{"formula": "SnGe7", "sg": "R3, rhombohedral", "case": "As_Ge (site 1 of 3), 1 of 28 replaced", "xc": "SevenNet-0 (machine-learned potential)", "substitution energy E_sub [eV]": -0.12}
{"formula": "ZrMn2B2", "sg": "I4/mmm", "xc": "GGA-PBEsol", "density of states within about 0.4 eV of the Fermi energy [states/eV per atom]": 0.741, "spin polarization P close to the Fermi level [%]": 42.32, "largest atomic spin magnetic moment [μB]": 1.019}
{"formula": "ZrTiSe6", "sg": "P-1", "xc": "rev-vdW-DF2", "ΔH_f [eV/atom]": -0.97}
{"formula": "Zn2Lu(110) surface", "sg": "Imma, orthorhombic", "case": "9.1 Å slab", "xc": "PET-OMAD-S (machine-learned potential)", "surface energy [J/m^2]": 1.42}